Relaxed structures from a DFT study of the gas-phase reaction CoCp(CO) + Si(OOH)(OSiH3)3 → CoH(OOSi(OSiH3)3)Cp(CO); second reactant: a molecular model of a hydroperoxide, surface modeled: silica

They can include metastable forms and fragments. Learned potentials proposed many of the starting structures.

A free molecule (6 C, 1 Co, 15 H, 6 O and 4 Si atoms, singlet), relaxed in ωB97X-D3(BJ):
32
pbc="F F F"
Co -1.456 -1.383 0.153
C -0.278 -2.027 1.786
H 0.744 -1.679 1.93
C -0.673 -3.146 1.032
H -0.009 -3.852 0.534
C -2.115 -3.155 0.978
H -2.733 -3.892 0.466
C -2.591 -2.06 1.752
H -3.635 -1.791 1.905
C -1.459 -1.33 2.212
H -1.479 -0.402 2.781
C -1.468 -1.808 -1.586
O -1.502 -2.072 -2.686
H -2.616 -0.59 -0.179
O -0.449 0.154 -0.157
O 0.843 -0.3 -0.692
Si 1.371 1.213 -1.108
O 0.402 1.893 -2.212
Si -1.228 2.113 -2.259
H -1.485 3.12 -3.321
H -1.936 0.865 -2.633
H -1.755 2.63 -0.973
O 1.472 2.145 0.223
Si 0.728 2.093 1.688
H 1.377 3.142 2.518
H 0.941 0.787 2.362
H -0.722 2.388 1.606
O 2.852 1.047 -1.737
Si 4.367 1.4 -1.209
H 4.584 2.869 -1.192
H 5.331 0.768 -2.142
H 4.579 0.86 0.159

The reactants' complex (6 C, 1 Co, 15 H, 6 O and 4 Si atoms, triplet), relaxed in ωB97X-D3(BJ):
32
pbc="F F F"
Co -0.822 -1.713 -0.314
C -1.35 -1.379 1.783
H -1.904 -0.553 2.235
C 0.072 -1.496 1.704
H 0.796 -0.727 1.97
C 0.382 -2.805 1.247
H 1.384 -3.203 1.087
C -0.843 -3.508 1.049
H -0.943 -4.535 0.697
C -1.911 -2.63 1.362
H -2.973 -2.877 1.332
C -0.33 -2.447 -1.913
O 0.013 -3.03 -2.833
O -1.785 1.214 -0.167
H -1.919 0.614 0.593
O -0.844 0.432 -0.929
Si 0.595 1.315 -0.867
O 0.389 2.669 -1.706
Si -0.807 3.586 -2.374
H -1.815 2.711 -3.018
H -0.177 4.468 -3.385
H -1.449 4.409 -1.32
O 0.976 1.641 0.666
Si 0.373 2.587 1.873
H 1.498 2.957 2.762
H -0.634 1.818 2.647
H -0.257 3.804 1.305
O 1.692 0.359 -1.538
Si 2.879 -0.695 -1.08
H 2.616 -2.017 -1.687
H 2.926 -0.805 0.397
H 4.17 -0.163 -1.58

A free molecule (6 C, 1 Co, 15 H, 6 O and 4 Si atoms, singlet), relaxed in ωB97X-D3(BJ):
32
pbc="F F F"
Co 1.8 0.232 -0.666
C 3.839 -0.101 -0.745
H 4.444 -0.061 -1.651
C 3.567 0.994 0.123
H 3.897 2.022 -0.021
C 2.714 0.523 1.159
H 2.272 1.123 1.953
C 2.528 -0.889 0.969
H 1.879 -1.523 1.573
C 3.22 -1.279 -0.192
H 3.247 -2.28 -0.622
C 1.363 -0.104 -2.368
O 1.106 -0.279 -3.457
H 1.543 1.596 -1.05
O 0.044 0.081 -0.055
O -0.903 0.636 -1.023
Si -2.235 -0.025 -0.295
O -3.54 0.472 -1.109
Si -4.702 1.601 -0.835
H -5.422 1.829 -2.111
H -5.659 1.118 0.193
H -4.092 2.876 -0.375
O -2.34 0.499 1.242
Si -1.186 0.996 2.305
H -1.924 1.424 3.523
H -0.266 -0.101 2.701
H -0.411 2.158 1.805
O -2.17 -1.645 -0.355
Si -0.926 -2.7 -0.189
H 0.089 -2.55 -1.263
H -0.267 -2.583 1.136
H -1.507 -4.063 -0.298
